Simulation summary

Calculations on a Si atom (bonded to 3 C at 1.87 to 1.90 Å; 3.2 Å from the defect's centre; 0.8 Å into the 4H-SiC from the interface at the Si face (0001) of 4H-SiC) at an O vacancy with added H (charge 0; spin moment 1 μB; 1.6 Å into the amorphous SiO2 from the interface at the Si face (0001) of 4H-SiC) in a stack of nitrided SiO2 on the polar faces of 4H-SiC with HSE06 ΔSCF (remark: atoms' shifts narrowly missed their lab check; one small model of the interface; the mean of any spin-split line; a lower structure may be missing; the frozen core made Si's shifts 12% too large in test molecules) yield a core-level Si 2p binding-energy shift (relative to the mean line inside the 4H-SiC without the defect) of -0.31 eV.